Simulation summary

PBEsol gives N interstitial at the Σ5 (210)[001] symmetric tilt grain boundary in CsCl-type RuAl (one impurity atom per 1.19 nm²) (remark: not checked against measurements) a Rice-Wang change in cleavage work per impurity atom (negative when embrittling), impurity at its minimum-energy site on either cleaved surface of -1.18 eV.
r2SCAN predicts that interstitial H at the coincidence interface of B20 CoSi(001) with O-terminated α-quartz SiO2(0001) (A = 1.54 nm² per solute, coincidence lattice of 8:7 surface meshes, azimuthal rotation 0°, SiO2 strained by 2.9% and 1.8%) (remark: this method missed its lab check; an idealized interface, with no sites tried inside the SiO2; the partner has distorted; the host has moments that may be an artifact; the interface was relaxed in a higher electronic state; the conductor would break within itself first; the fracture surfaces are metastable; the bare oxygen-rich face may have a lower form) has a Rice-Wang change in cleavage work per impurity atom (negative when embrittling), impurity left on the CoSi side of the cleaved interface of -0.04 eV and a W_sep(segregated) − W_sep(clean) per unit area, solute on the CoSi fracture surface of 0.00 J/m².
r2SCAN predicts that Au at the Cu(111)/β-Si3N4(0001) coincidence interface (A = 0.50 nm² per solute, coincidence lattice of 9:1 surface meshes, azimuthal rotation 0°, Si3N4 strained by -0.3% and -0.3%) (remark: this method missed its lab check; an idealized interface, with no sites tried inside the Si3N4; may not be fully relaxed; the conductor would break within itself first; the fracture surfaces are metastable) has a solute-induced change in the work of separation per solute atom in the Rice-Wang model, solute on the Cu side after fracture (negative = embrittling) of -0.56 eV and a ΔW_sep (solute on the Cu fracture surface) of -0.18 J/m².
r2SCAN gives Co substituting for Ni at the (110) twin boundary in MnP-type NiSi (one solute atom per 0.68 nm²) (remark: not checked against measurements; the fracture surfaces are metastable) a solute-induced change in the work of separation per solute atom in the Rice-Wang model, solute staying where cleavage leaves it (negative = embrittling) of 0.48 eV, a solute-induced change in work of separation, without solute migration to a more stable surface site of 0.11 J/m² and an as-cleaved fracture-surface segregation energy relative to substitutional solute in bulk NiSi (negative = attractive) of 0.47 eV.
PBEsol predicts that Co at the (21-31) twin boundary in hcp Ru (one impurity atom per 0.93 nm²) (remark: only its sign in r2SCAN was checked against measurements) has a solute-induced change in the work of separation per solute atom in the Rice-Wang model, solute staying where cleavage leaves it (negative = embrittling) of 0.35 eV.
RPBE gives the bcc Mo Σ13 (510)[001] symmetric tilt grain boundary containing Zn (one impurity atom per 0.76 nm²) (remark: only its sign in r2SCAN was checked against measurements) a Rice-Wang change in cleavage work per impurity atom (negative when embrittling), impurity at its minimum-energy site on either cleaved surface of -1.27 eV.
RPBE gives Si substituting for Sc at the coincidence interface of Al3Sc(111) with Ti(0001) (one solute atom per 0.87 nm², matched at 1:4 surface cells, rotated by 0°, Ti strained by -1.6% and -1.6%) (remark: the same calculation in r2SCAN missed its lab check; an idealized interface, with no sites tried inside the Ti; the conductor would break within itself first) a solute-induced change in the work of separation per solute atom in the Rice-Wang model, solute on the Ti side after fracture (negative = embrittling) of 0.88 eV.
r2SCAN predicts that Cu at the coincidence interface of Rh(111) with N-terminated TiN(111) (one solute atom per 1.00 nm², matched at 16:13 surface cells, rotated by 13.9°, TiN strained by -0.4% and -0.4%) (remark: this method missed its lab check; an idealized interface, with no sites tried inside the TiN; the host has moments that may be an artifact) has a solute-induced change in the work of separation per solute atom in the Rice-Wang model, solute on the Rh side after fracture (negative = embrittling) of 0.11 eV and a ΔW_sep (solute on the Rh fracture surface) of 0.02 J/m².